DFT results

r2SCAN+rVV10 gives Y2SnAs (Cmcm) a colour CIELAB (L*) of 69, a colour CIELAB (a*) of -1, a colour CIELAB (b*) of -1 and a colour CIELAB (C*) of 2.
DFT (r2SCAN) gives NiCu3Au4 (Pmmm, orthorhombic) a colour CIELAB (L*) of 85, a colour CIELAB (a*) of 1, a colour CIELAB (b*) of 8 and a colour CIELAB (C*) of 8.
DFT (r2SCAN) predicts that VCr2Ru (F-43m, cubic) has a colour CIELAB (L*) of 82, a colour CIELAB (a*) of 1, a colour CIELAB (b*) of 1 and a colour CIELAB (C*) of 2.
DFT (r2SCAN) gives Y3Rh2PtIn3 (P-62m, hexagonal) a colour CIELAB (L*) of 74, a colour CIELAB (a*) of -4, a colour CIELAB (b*) of -6 and a colour CIELAB (C*) of 7.
DFT (r2SCAN) predicts that MgPd3Au4 (C222, orthorhombic) has a colour CIELAB (L*) of 81, a colour CIELAB (a*) of 1, a colour CIELAB (b*) of 5 and a colour CIELAB (C*) of 5.
DFT (r2SCAN) gives CaMg2Zn6 (Immm, orthorhombic) a colour CIELAB (L*) of 89, a colour CIELAB (a*) of 0.00, a colour CIELAB (b*) of 2 and a colour CIELAB (C*) of 2.
DFT (r2SCAN) predicts that Au2NbAl (P4/mmm, tetragonal) has a colour CIELAB (L*) of 76, a colour CIELAB (a*) of 0.00, a colour CIELAB (b*) of -6 and a colour CIELAB (C*) of 6.
DFT (r2SCAN) predicts that MgVRh2 (Fm-3m, cubic) has a colour CIELAB (L*) of 79, a colour CIELAB (a*) of 1, a colour CIELAB (b*) of 0.00 and a colour CIELAB (C*) of 1.
DFT (r2SCAN) predicts that Sc3RhIn2AlGe2 (Amm2, orthorhombic) has a colour CIELAB (L*) of 75, a colour CIELAB (a*) of 0.00, a colour CIELAB (b*) of -3 and a colour CIELAB (C*) of 3.
DFT (r2SCAN) predicts that ScNbC (Pmmn) has a colour CIELAB (L*) of 72, a colour CIELAB (a*) of 3, a colour CIELAB (b*) of 7 and a colour CIELAB (C*) of 8.
DFT (r2SCAN) gives Mg2Ga (P-62c, hexagonal) a colour CIELAB (L*) of 90, a colour CIELAB (a*) of 0.00, a colour CIELAB (b*) of -2 and a colour CIELAB (C*) of 2.
DFT (r2SCAN) predicts that TaNi2Rh (Amm2, orthorhombic) has a colour CIELAB (L*) of 82, a colour CIELAB (a*) of -1, a colour CIELAB (b*) of 1 and a colour CIELAB (C*) of 1.